DFT results

With r2SCAN meta-GGA, we obtain for Ta_i in amorphous NbN (starting positions at the largest voids, after relaxation, mean over sites) (remark: a learned potential made the glass) an atoms-in-molecules (AIM) charge on Ta in its relaxed site of 1.53 e, a Bader volume of Ta at its equilibrium site of 13.1 Å^3, a local moment on the Ta atom at its resting site of 0 μB and a nearest-neighbour distance from Ta at its equilibrium position of 2.05 angstrom. With r2SCAN meta-GGA, we obtain for vacancy-mediated tantalum diffusion in ZrSi2 (Cmcm, no. 63) (substitutional on the Zr site, bound to V_Zr, lattice parameters c < a < b) a tantalum Bader net charge in the minimum-energy state of 1.04 e, a Ta magnetic moment in the lowest-energy configuration of 0 μB, a ground-state relaxation volume of -15.0 Å^3 and a d_min(Ta-Si) in the lowest-energy configuration of 2.62 angstrom. With r2SCAN on r2SCAN+rVV10 geometries, we obtain for a surface Ta atom (bonded to H and 10 Ta, and to C and Pt of the adsorbate; level with the adsorbate-free surface's top heavy atom) beside reacted Pt(MeCp)Me3 (split into C8H13Pt (on Ta) and CH3 (on Ta)) on bare Ta(110) surface (adsorption density 0.81 nm⁻²) (remark: other products may be lower) an initial-state Bader charge of Ta (no core hole) of 0.28 e and a Bader charge on Ta in the core-hole state, including the charge of the hole of -0.47 e. Calculations on a surface Ta atom (bonded to 5 N, and to Cl and Ta of the adsorbate; 0.5 Å below the adsorbate-free surface's top heavy atom; one of 2 alike) beside intact adsorbed TaCl5 on clean, distorted cubic TaN(100) surface (adsorption density 0.65 nm⁻²) with r2SCAN on r2SCAN+rVV10 geometries (remark: the thin slab distorts; the surface is metastable, as it has a lower form) yield an initial-state Bader charge of Ta (no core hole) of 1.80 e and a Bader charge on Ta in the core-hole state, including the charge of the hole of 1.32 e. With r2SCAN meta-GGA, we obtain for tantalum at the aluminum position in OsAl (Pm-3m, no. 221) a Ta Bader charge of 1.58 e, a μ(Ta) of 0 μB, a V_rel of 5.7 Å^3, a minimum Ta-Os distance of 2.65 angstrom and a minimum Ta-Al distance of 3.00 angstrom. With r2SCAN meta-GGA, we obtain for a tantalum–gallium defect pair (Ta_Hf–Ga_Hf) in ordered Hf0.5Zr0.5O2 (Pc, no. 7) (polar orthorhombic phase, Hf and Zr in alternate (001) planes, charge -2, atom: Ta with 7 O at 1.90 to 2.17 Å, part of the defect) a ground-state partial charge on tantalum from Bader analysis of 2.88 e.